Crystal	Symmetry	System	expt.	Functional	Remark	Result
AlAu3In	P21/m	(100) slab, 10.8 Å slab	-	r2SCAN-L	-	theoretical band gap 0.00 eV
BaCuScSe3	P21/m	-	-	hybrid DFT (HSE06)	-	theoretical minimum direct band gap 1.314 eV
AuBiNa2	Cmcm	Sn_Bi center, site fraction 1/8	-	DFT (r2SCAN)	-	lattice parameter a 9.486 Å; cell parameter along the b axis 7.540 Å; c lattice constant 5.927 Å; average distance from the impurity site to the 2 nearest atoms 2.698 Å; relative change in volume per atom -0.559 %
BMgPtRh2	P4/mmm	neutral V_B center, 30-site supercell	-	SOGGA11	-	D(E) averaged from about 0.4 eV below to about 0.4 eV above E_F 0.804 states/eV per atom
GeZr	Pnma	(001) slab, 8.1 Å slab	bulk GeZr (Pnma): band gap = 0 eV (metallic, no gap)	HSEsol	-	theoretical band gap 0.00 eV
Ge2SiTi5	Fmmm	neutral Ti_Ge center, 32-site supercell	-	DFT (PBEsol)	-	D(E) averaged from about 0.4 eV below to about 0.4 eV above E_F 0.975 states/eV per atom
Au8Ge	I4/mmm	(110) slab, 12.3 Å slab	-	HSE03	-	work function Φ 4.85 eV
CHf2Zn	P63/mmc	(10-10) slab, 5.6 Å slab	-	hybrid DFT (HSE06)	-	work function Φ 3.74 eV
ordered WSi1.5Ge0.5	Amm2	-	-	MACE-MPA-0 (machine-learned potential)	-	volume per atom 13.9 Å³/atom
F6RuTl	R-3m	(11-20) slab, 7.7 Å slab	-	DFT (r2SCAN)	-	E_vac − E_VBM 8.42 eV
Co3Cu3Pt2	C222	-	-	rev-vdW-DF2	-	volume per atom 12.4 Å³/atom
Al2C3Ti4W	R3m	neutral V_W center, 40 atoms per supercell, pure elements as reference	-	r2SCAN+SOC	doubtful: it includes the strain energy of another functional's geometry	energy of formation 2.65 eV
As2Ni10PbSi	I4/mmm	-	-	hybrid DFT (HSE06)	-	formation energy per atom -0.21 eV per atom
AsCu3S4	P-43m	F_S center, site fraction 1/16	-	DFT (PBEsol)	-	substitution energy E_sub -1.78 eV
In2Pd	I4/mcm	(100) slab, 13.1 Å slab	-	BLYP	doubtful: it includes the strain energy of another functional's geometry	surface energy σ 0.40 J/m^2
Al4As5GaIn3Sb3	Pm	-	-	MACE-MPA-0 (machine-learned potential)	-	polycrystalline longitudinal sound velocity 4.306 km/s; transverse acoustic velocity v_T in polycrystalline form 2.299 km/s; θ_D^el 252.0 K
CdHg3STe3	Amm2	Zn_Cd center, site fraction 1/4	-	DFT (r2SCAN)	-	substitution energy E_sub 0.22 eV
PS12Sb7	Pm	-	-	r2SCAN+D3(BJ)	-	Sb–neighbour distance averaged over the 3 closest atoms 2.574 Å; P–neighbour distance averaged over the 3 closest atoms 2.263 Å
C2CrN3Ti4	R3m	F_N center (site 1 of 3), site fraction 1/12	-	DFT (PBEsol)	doubtful	net μ_spin per cell 6.501 μB
D022 MoNi3	-	-	-	EAM (force field)	without LO-TO splitting	maximum zone-center phonon frequency (no LO-TO splitting) 292 cm^-1
Ga4La3Pt4	Immm	-	-	PET-MAD-S 1.6 (machine-learned potential)	-	formation energy per atom -1.07 eV per atom
WRu3Al2	P4/mmm	(101) surface, 11.4 Å film	-	DFT (PBEsol)	-	D(E) averaged from about 0.2 eV below to about 0.2 eV above E_F 0.645 states/eV per atom
SrCu4As2	P42/mnm	neutral Cu vacancy, 28-atom cell, from the pure elements	-	r2SCAN+SOC	doubtful: it includes the strain energy of another functional's geometry	energy of formation 0.43 eV
Ba8Sr6Ir	R-3	K substituting for Ba (12-fold site), 1 in 16	-	optB88-vdW	-	D(E) averaged from about 0.4 eV below to about 0.4 eV above E_F 0.956 states/eV per atom